Computed values

Mo$_{2}$SSe$_{3}$ [No. 164], under biaxial strain of +0.8% in the (0001) plane | PBE+D3(BJ) | energy relative to the unstrained cell: 1.607 meV/atom | mean in-plane stress, positive in tension: 1.824 GPa
Hf$_{8}$O$_{13}$ [No. 148], under biaxial strain of -0.8% in the (10-10) plane | PBE (remark: doubtful) | hole mass (harmonic mean over directions): 0.659 m_e
FeLa$_{2}$O$_{6}$Ti [No. 123] | PBE+U (remark: doubtful) | largest spin moment on one atom: 3.992 μB
AsHgNaS$_{3}$ [No. 9] | PBE | mean electron effective mass: 0.61 electron masses